1. CO on Rh(100), simulation cell of 1.16 nm² in the surface plane: optB88-vdW//rev-vdW-DF2 (remark: a forced packing, past saturation) adsorption energy per adsorbate averaged over the adlayer, 15.5 per square nanometre, negative if bound -1.36 eV
2. adsorbed NH₃ on the Al/Ru-terminated (110) surface of RuAl, simulation cell of 1.01 nm² in the surface plane: r2SCAN+rVV10//rev-vdW-DF2 (remark: not checked against measurements; the slab's lower magnetic state isn't used) adsorption energy per adsorbate averaged over the adlayer, 7.9 per square nanometre, negative if bound -0.62 eV
3. Al-terminated D023-ZrAl₃(110) covered by an AlCl adlayer, simulation cell of 1.47 nm² in the surface plane: optB88-vdW//rev-vdW-DF2 (remark: not checked against measurements) adsorption energy per adsorbate averaged over the adlayer, 9.5 per square nanometre, negative if bound -1.81 eV